Simulation summary

| Compound | Case | Functional | Remark | Result |
|---|---|---|---|---|
| monoclinic hafnium dioxide | Ta dopant on a Hf site paired with a Ba dopant on a Hf site, N↑ − N↓ equivalent to 1 μB at q = -2 and 2 μB at q = -3 | r²SCAN | the spin is unsure; the pair isn't bound at some charges; one charge would lose its carrier to a band; such values missed their lab check | reorganization energy in charge state -2, from the optimized geometry of charge state -3 0.72 eV; Huang–Rhys S of the final charge state -2 after a vertical transition at the geometry of charge state -3 16; effective vibrational energy ħΩ of the charge -2 state along the -2/-3 configuration coordinate 35 meV; effective vibrational energy ħΩ of the charge -3 state along the -2/-3 configuration coordinate 31 meV |
| hydroxylated m-ZrO2(-111) at a bridging OH coverage of 4.5 nm⁻² | C atom (bonded to 3 H and C; one of 2 alike) of intact adsorbed iPrOH, at a coverage of 0.75/nm² | r²SCAN ΔSCF on r²SCAN+rVV10 geometries | not checked against measurements; a bond of the surface opens | C 1s BE shift relative to C bonded to 3 H and C in isolated gas-phase IPA, 2-atom average -0.80 eV; initial-state part of the C 1s shift (relative to C bonded to 3 H and C in gaseous iPrOH, a mean over 2 such atoms) 0.43 eV; final-state (screening) part of the C 1s shift (relative to C bonded to 3 H and C in gaseous iPrOH, a mean over 2 such atoms) -1.23 eV |
| rutile (titania) | Ir dopant on a Ti site, charge +1, spin 1, about D2h symmetry, nucleus: O with 3 Ti at 1.94 to 1.97 Å, 4.08 Å from the atom with the most spin, mean of 8 alike | DD-PBE0 on HSE06 geometries | - | ¹⁷O A_iso -0.39 MHz; anisotropic part b of the ¹⁷O hyperfine interaction (A∥ = a_iso + 2b) -0.48 MHz; ¹⁷O quadrupolar coupling constant CQ 1.44 MHz; integrated spin magnetization in the atom's Voronoi volume 0.005 electrons |
| CHC(O)CHCC* on Rh(100) | - | RPBE//rev-vdW-DF2 | the same calculation in rev-vdW-DF2 missed its lab check | formation energy taking CH4(g), H2O(g) and H2(g) as reference states 7.81 eV |
| hydrolysis of the Si–O bond in the SiGe cluster model Si(GeH3)3-OH by H2O in aqueous solution | pure water, 3 explicit water molecules added, via the associative pathway | ωB97M-V/C-PCM//B3LYP-D4 | this method missed its lab check | ΔG of the reactant complex vs. separated reactants (25 °C) 19.8 kJ/mol; free energy of the adduct intermediate relative to the isolated reactants at 25 °C 87.7 kJ/mol; Gibbs free energy of the product complex relative to the separated reactants at 25 °C 17.9 kJ/mol |
| bare cubic TaN(100), distorted | C atom (bonded to H and 2 C, and to Ta of the surface; one of 2 alike) of intact adsorbed thiophene, coverage 0.65 per nm² | r²SCAN+rVV10 | the thin slab distorts; the surface is metastable, as it has a lower form | internuclear distance of the carbon-hydrogen bond 1.09 Å; minimum C–C bond length 1.36 Å; maximum C–C bond length 1.49 Å; length of the C-Ta bond to the substrate 2.72 Å; height h above the top non-H atom of the adsorbate-free slab 1.8 Å |
| clean β-Si3N4(0001) slab | Si atom (bonded to H and 3 Cl, and to N of the surface) of intact adsorbed SiHCl3, at a coverage of 0.67/nm² | r²SCAN ΔSCF on r²SCAN+rVV10 geometries | not checked against measurements; the surface is metastable, as it has a lower form; at best metastable, as a reacted form is lower; less sure, as electrons probably drifted into a level that the hole pulls down | Si 2p3/2 XPS peak shift on the binding-energy scale (zero at Si bonded to H and 3 Cl in gas-phase SiHCl3) -0.14 eV; ΔEFS(Si 2p3/2) relative to Si bonded to H and 3 Cl in gaseous SiHCl3 -1.70 eV |
| bare (10-10) face of AlN | C atom (bonded to 3 H and C; C-C 1.52 Å) of intact adsorbed SiH3(NiPr2), at a coverage of 1.08/nm² | PBEsol ΔSCF on r²SCAN+rVV10 geometries | its lab check passed, but had no case like this; at best metastable, as a reacted form is lower | C 1s binding energy (referenced to the vacuum level of the adsorbate-free surface, calibrated to one measured line) 290.05 eV |